{"formula": "Al5As4In2P3", "sg": "P1, triclinic", "case": "neutral vacancy on the In sublattice (V_In) (next to 1 As and 3 P), 42-atom simulation cell", "xc": "HSE06", "remark": "doubtful: a hybrid seldom loses a moment, so this one has probably kept a false state from its start", "computed largest spacing between adjacent energy levels near the Fermi level [eV]": 0.812, "computed highest occupied to lowest unoccupied eigenvalue gap [eV]": 0.000, "total spin moment ms of the cell [μ_B]": 0.000, "largest on-site spin moment [μ_B]": 0.383}
{"formula": "ordered In0.5Ga0.5Sb", "sg": "Pm, monoclinic", "case": "S dopant on a Sb site (S_Sb) (site 5 of 6), site fraction 1/12", "xc": "HSE06", "computed highest occupied to lowest unoccupied eigenvalue gap [eV]": 0.000}
{"formula": "ScCuOS", "sg": "P4/nmm", "case": "(101) surface, 13.2 Å film", "xc": "PBEsol", "VBM depth below vacuum [eV]": 4.47}
{"formula": "GeRu2Ta", "case": "(100) slab, approximately 8 Å thick, indexed in the unit cell of the ordered structure", "xc": "HSE06", "E_vac − EF [eV]": 4.62}
{"formula": "CMo4N7Zr4", "sg": "Pm, monoclinic", "case": "neutral vacancy on the Mo sublattice (V_Mo) (site 3 of 4), 32-atom simulation cell, with respect to the elemental phases", "xc": "r2SCAN+SOC", "remark": "doubtful: it includes the strain energy of another functional's geometry", "formation energy E_f [eV]": 0.96}
{"formula": "V2ZnN", "sg": "R-3m", "case": "(11-20) surface, 7.1 Å film", "xc": "HSE06", "computed electronic band gap [eV]": 0.00}
{"formula": "GaMg2Pt9", "sg": "P4/mmm, tetragonal", "case": "neutral vacancy on the Pt sublattice (V_Pt) (site 4 of 4), 24-atom simulation cell", "xc": "r²SCAN", "average DOS within approximately ±0.4 eV of the Fermi level [states/eV per atom]": 0.667}
{"formula": "Al2AsGaN2", "sg": "P1, triclinic", "case": "neutral vacancy on the N sublattice (V_N) (next to 3 Al and 1 Ga), 24-atom simulation cell", "xc": "HSE12s", "average DOS within approximately ±0.4 eV of the Fermi level [states/eV per atom]": 0.100}